Nb8TaZr3 in #160 (using the Zr3TaCr8 cell parameters) was studied in HISS, where its DOS near E_F (about ±0.4 eV) equals 0.798 states/eV per atom.

Within CHGNet 0.3.0 (machine-learned potential), TaCoNi2 in Amm2 is found to have a volume of 12.2 A^3/atom.